HSE06 gives a Ge dangling bond (backed by two Ge and one O) near the interface of GeO2 on Ge(001) (0.9 Å into the Ge from interface 1, total charge +1, reaction: Ge-H + H on an anion → bare Ge + H2) (remark: one path at one site in one model; not checked against measurements) an energy of the activated complex (ref. neutral DB alone, H₂(g) and one hole at the Ge VB edge) of 0.38 eV and a relative energy of the final state (zero = isolated neutral dangling bond + H₂ gas + hole at EV of Ge) of 0.26 eV. PBEsol predicts that rutile-phase TiO₂ with 7 substitutional Ge on the Ti sublattice per 8-formula-unit supercell (one quasi-random cell, stress-free, space group Immm) (remark: not checked against measurements) has an ω_min of the optical phonons at Γ (24-atom cell, nonanalytic term excluded) of 93 cm^-1 and a highest zone-centre optical phonon frequency in the 24-atom cell without LO-TO splitting of 827 cm^-1. r2SCAN predicts that N on O's site next to a vacancy of Sc in cubic Sc2O3 (space group Ia-3) (charge +2, C1 symmetry, local vibrational mode: the 3rd highest of 3) (remark: its lab check passed, but had no case like this) has a harmonic frequency ω of 824 cm^-1 and a ν̃_harm (¹⁴N → ¹⁵N at the defect's N) of 819 cm^-1. r2SCAN+rVV10 gives SiH3Cl adsorbed on α-quartz SiO2(0001) with 9.7 geminal silanols per nm² (coverage 0.70 per nm², intact) (remark: this method missed its lab check) a ΔE_ads (negative means binding) of -0.31 eV.